Calculated properties

[r²SCAN] AgCuAl2S4 (space group I-42m): heat of formation = -0.92 eV/atom
[PBEsol] Sc2HfPt2 (space group P-3m1): heat of formation = -0.94 eV/atom
[PET-OMat-S (machine-learned potential)] Mo2CuNi (space group Pmm2): heat of formation = 0.12 eV/atom
[vdW-DF2] ScAl2Ga2N5 (space group R3m) (remark: doubtful: it includes the strain energy of another functional's geometry): heat of formation = -1.23 eV/atom